Computed values

alpha-aluminum oxide (R-3c), Zr-Ca pair (Zr_{Al}–Ca_{Al}), charge +1, spin 1/2, about C1 symmetry, nucleus: Al with 6 O at 1.85 to 1.98 Å, 1.87 Å from the atom with the most spin by DD-PBE0 on HSE06 geometries (remark: the sign means little, as η is near 1) -> aluminum-27 nuclear quadrupole coupling eQV_zz/h 1.22 MHz